DFT results

[r2SCAN] monoclinic hafnium oxide (P21/c), Cu_i, net spin 0 μB at charge +3 and 1 μB at charge +2 (remark: the host also self-traps holes; such energies were too low in their lab check): vertical photoionization energy for hole emission from charge state +3 = 1.23 eV